ScMnPt2(100) surface (I4/mmm, No. 139), 4.1 Å thin film
functional: r2SCAN+rVV10
calculated E_g: 0.00 eV

CaNi2Ga (P63/mmc, No. 194)
functional: HSE06
calculated E_g: 0.00 eV

hexagonal VSi2(11-20) surface, 7.5 Å thin film
functional: HSE06
calculated E_g: 0.00 eV
measured: bulk VSi2 (P6222): band gap = 0 eV (a metal, no gap)

CoNi3Al3(100) surface (Imm2, No. 44), 4.0 Å thin film
functional: HSE06
calculated E_g: 0.00 eV

Ta2WB2(100) surface (P4/mbm, No. 127), 15.2 Å thin film
functional: HSE06
calculated E_g: 0.00 eV

Ta8Nb3 (C2/m, No. 12)
functional: HISS
calculated E_g: 0.00 eV

InAuAs2(010) surface (C2/m, No. 12), 5.5 Å thin film
functional: HSE06
calculated E_g: 0.00 eV

RuNiSi, (001)-oriented film, slab thickness of about 10 Å, indexed in the ordered cell, Ni atoms nearest the surface replaced with Co
functional: HISS
calculated E_g: 0.00 eV

V3Zn3Al (P63/m), (0001) surface, 8.7 Å film
functional: PBEsol
calculated E_g: 0.00 eV

LaSb(110) surface (P4/mmm, No. 123), 17.5 Å thin film
functional: HSE06
calculated E_g: 0.00 eV
measured: bulk LaSb (NaCl type, Fm-3m): band gap = 0 eV (a metal, no gap)

Ga4AlP4As (I-4m2, No. 119)
functional: PBEsol
calculated E_g: 1.31 eV

Zr4PtCu, (100)-oriented film, ~10 Å thick, outermost Zr replaced by Nb
functional: HSE06
calculated E_g: 0.00 eV

TiTaZnC(11-20) surface (R3m, No. 160), 7.7 Å thin film
functional: HSE06
calculated E_g: 0.00 eV

Zr4Cu2Au2AlGa3 (Cmm2, No. 35)
functional: r2SCAN+SOC
calculated E_g: 0.00 eV

Nb2Co3Ge(10-10) surface (P63/mmc, No. 194), 4.2 Å thin film
functional: r²SCAN
calculated E_g: 0.00 eV

Ta2NbGe2(100) surface (P4/mbm, No. 127), 3.4 Å thin film
functional: vdW-DF2
calculated E_g: 0.00 eV

La3Ag2Al4 (C2/m, No. 12)
functional: MS0
calculated E_g: 0.00 eV

Pd2CuAl3 (P-3m1, No. 164)
functional: HSE06
calculated E_g: 0.00 eV

Ag4Al(100) surface (I4/m, No. 87), 9.5 Å thin film
functional: LDA
calculated E_g: 0.00 eV

La6GaSn2, (10-10)-oriented film, slab thickness of about 7 Å, indexed in the ordered cell, La atoms nearest the surface replaced with Sc
functional: PBEsol+SOC
calculated E_g: 0.00 eV

MgIrCoAl(110) surface (F-43m, No. 216), 16.8 Å thin film
functional: HSE06
calculated E_g: 0.00 eV

MgCdZnTe3, (010)-oriented film, slab thickness of about 9 Å, indexed in the ordered cell, Te atoms nearest the surface replaced with S
functional: HSE06
calculated E_g: 2.32 eV

CrOCl (Pmmn, No. 59), freestanding sheet, 1 layer thick
functional: HSE06
calculated E_g: 3.34 eV
measured: bulk CrOCl (Pmmn): band gap = 2.8 eV

K2MnCl6 (Fm-3m, No. 225)
functional: evGW@r2SCAN
calculated E_g: 4.39 eV